DFT results

PBEsol gives HfWV2Si4 [Pm] an average V-site bond length (7 nearest neighbors) of 2.569 Å.